Computed values

monoclinic hafnium oxide [P21/c], Ni on the Hf site by DFT-HSE06 => r_min(Ni–O), charge state q = -2 1.96 Å, off-center distance of the Ni dopant, charge state -2 0.24 Å, r_min(Ni–O), charge state q = -3 1.93 Å, off-center distance of the Ni dopant, charge state -3 0.83 Å
cassiterite (tin dioxide), Ni on the Sn site by DFT-r2SCAN (remark: this charge state isn't settled) => r_min(Ni–O), charge state q = +2 1.83 Å, off-center distance of the Ni dopant, charge state +2 0.21 Å, r_min(Ni–O), charge state q = -1 1.93 Å, off-center distance of the Ni dopant, charge state -1 0.00 Å